Simulation summary

When tetragonal Ti₂Ta₂Ru (space group I4/mmm) (lattice fixed to that of Ti₂Mo₂Ru) is calculated with PET-OMat-S (machine-learned potential), the lowest optical phonon at the zone centre (negative if imaginary) is 103.7 cm⁻¹. When monoclinic AlGa₂P₂Sb (space group Cm) is calculated with r2SCAN, the lowest optical phonon at the zone centre (negative if imaginary) is 79.08 cm⁻¹. We ran GLLB-SC on magnesite (MgCO₃) (space group R-3c) (biaxially strained by +1.5% in the (0001) plane) and found that its electron effective mass is 1.84 m_e. We ran HSE06 on wurtzite MnO (remark: not the ground state; doubtful) and found that its theoretical band gap is 0.37 eV. Experiment gives MnO (manganosite, Fm-3m) a band gap of 3.6 eV. We ran SCAN on cubic IrPtCuAl (space group F-43m) and found that its density of states within about 0.2 eV of the Fermi level is 0.324 states/eV per atom and its mean Fermi velocity is 6.966 10⁵ m/s. When Fe2Ni3Pt (space group P4/mmm) is calculated with SevenNet-l3i5 (machine-learned potential) (remark: without LO-TO splitting), the highest zone-center phonon is 332 cm-1. When orthorhombic SnTe₂ (space group Pnnm) is calculated with rev-vdW-DF2, the density of states within about 0.2 eV of the Fermi level is 0.279 states/eV per atom. We ran LDA on rhombohedral Mg₄SeTe₃ (space group R3m) and found that its volume is 31.2 Å³/atom.